First-principles data

According to DFT (r2SCAN), Hf₃Co₄Pd₂In₃(001) (space group I4/mmm) (another cut) has a WF of 4.0 eV.
According to DFT (r2SCAN), Rh5BeAl4 (space group P4/mmm) has a net magnetic moment μ of 0.0 Bohr magnetons per atom.
According to DFT (r2SCAN), K₃Tl₂Sn₄ (space group Immm) has a formation energy of -0.2 eV/atom.
According to DFT (r2SCAN), Sm₂MoMn₃Ge₄ (space group Pm) has a volumetric mass density of 7.35 g cm⁻³, an energy above the lowest-energy combination of other phases of 214 meV atom⁻¹ and a DOS(E_F) of 0.64 per eV per atom.
At the DFT (r2SCAN) level, AlRuO₃ (space group P2/c) shows an atomic volume of 9 Å³/atom.
According to r²SCAN+rVV10, BiSc₃Te₆ (space group Fdd2) has a net magnetic moment μ of 0.0 Bohr magnetons per atom.
At the DFT (r2SCAN) level, CsLi₄MgH₇ (space group P6₃mc) shows an atomic volume of 12 Å³/atom.
At the DFT (r2SCAN) level, Co₂Ni₃In (space group R3m) shows an atomic volume of 13 Å³/atom.
At the r²SCAN+rVV10 level, AuIn2Bi (space group P-3m1) shows an atomic volume of 26 Å³/atom.
According to r²SCAN+U, CuZnNiO3 (space group Cm) has a volumetric mass density of 6.24 g cm⁻³, an energy above the lowest-energy combination of other phases of 82 meV atom⁻¹ and a DOS(E_F) of 0.17 per eV per atom.
At the DFT (r2SCAN) level, ScHf₃N₅ (space group P-1) shows a formation energy of -1.9 eV/atom.
According to DFT (r2SCAN), Ta₄Ge (space group P2₁/c) has an atomic volume of 18 Å³/atom.
According to r²SCAN+U, Na2MgMoO4 (space group Pmn21) has a net magnetic moment μ of 0.0 Bohr magnetons per atom.
According to DFT (r2SCAN), GaGe₂Te (space group P-3m1) has a volumetric mass density of 5.23 g cm⁻³, an energy above the lowest-energy combination of other phases of 0 meV atom⁻¹ and a cohesion energy of 3.44 eV/atom.
At the r²SCAN+rVV10 level, PtTiTe₃ (space group R3m) shows a formation energy of -0.5 eV/atom.
At the r²SCAN+U+rVV10 level, BiCoGaO6 (space group P1) shows a volumetric mass density of 6.09 g cm⁻³ and an energy above the lowest-energy combination of other phases of 113 meV atom⁻¹.
At the DFT (r2SCAN) level, V₃BN₄ (space group P6₃mc) shows a shear modulus of elasticity of 241 GPa and an E of 585 GPa.
According to DFT (r2SCAN), Au₄O₅Te (space group I-4m2) has a bulk modulus B of 94 GPa.
At the DFT (r2SCAN) level, V₄CrRh (space group P3m1) shows a net magnetic moment μ of 0.1 Bohr magnetons per atom.
According to r²SCAN+rVV10, Bi₂ZrSnS₆ (space group P2₁/m) (no spin) has a calculated minimum direct band gap of 1.14 eV.
According to DFT-PBEsol, Sr₈Co₃MnGa₄As₄O₁₂ (space group P-42m) has a formation energy of -1.9 eV/atom.
At the r²SCAN+rVV10 level, WTe₂ (space group P31m) shows a volumetric mass density of 9.23 g cm⁻³, a cohesion energy of 4.46 eV/atom and a DOS(E_F) of 0.173 per eV per atom. Measurements on WTe2 (Pmn21) find a density of 9.4 g/cm³.
According to DFT (r2SCAN), Ni2In-type SrF₂ has a volumetric mass density of 4.97 g cm⁻³, an energy above the lowest-energy combination of other phases of 139 meV atom⁻¹ and a cohesion energy of 5.29 eV/atom. Experimentally, SrF2 (Fm-3m) has a density of 4.28 g/cm³ (single crystal). Experimentally, SrF2 (fluorite, Fm-3m) has a cohesive energy of 5.29 eV per atom.
According to r²SCAN+rVV10, γ-MgAgSb has a volumetric mass density of 6.19 g cm⁻³, an energy above the lowest-energy combination of other phases of 20 meV atom⁻¹, a cohesion energy of 2.85 eV/atom and a DOS(E_F) of 0.12 per eV per atom.
At the DFT (r2SCAN) level, LaHfNbO₅ (space group P2/c) shows a formation energy of -3.3 eV/atom.
According to r²SCAN+rVV10, Cu2Zn3S4 (space group P-4m2) has a net magnetic moment μ of 0.0 Bohr magnetons per atom.
According to r²SCAN+rVV10, Nb₂Ni₃P₄ (space group P2₁/m) has a volumetric mass density of 6.47 g cm⁻³, an energy above the lowest-energy combination of other phases of 41 meV atom⁻¹, a cohesion energy of 5.48 eV/atom and a DOS(E_F) of 0.54 per eV per atom.
At the r²SCAN+rVV10 level, V₂AsSe (space group P-6m2) shows a net magnetic moment μ of 0.0 Bohr magnetons per atom.
According to DFT (r2SCAN), Mn₅PdPt₄(210) (space group P4/m) has an E_surf of 2.1 J m⁻².
At the r²SCAN+U level, Ca₃TiO₄ (space group P-1) shows a bulk modulus B of 126 GPa.
According to r²SCAN+U, CuNi₄O₅ (space group I4/m) has a shear modulus of elasticity of 93 GPa and an E of 242 GPa.
According to r²SCAN+U, calcite-type FeBO3 (space group R-3c) has a shear modulus of elasticity of 104 GPa and an E of 264 GPa. Experiment gives it a shear modulus of 115.1 GPa (trigonal, 298 K, Hill average from measured single-crystal stiffnesses, Brillouin scattering).